Computed values

Formula, Space group, System, Theory, Remark, Result
W₃Ta₄, Cm, -, r2SCAN, -, electronic density of states near the Fermi level (within about 0.2 eV) 0.747 states/eV per atom
TaAuAl, P4/nmm, "(100) surface, 8.5 Å film", LDA, doubtful: it includes the strain energy of another functional's geometry, specific surface energy 2.1 J/m²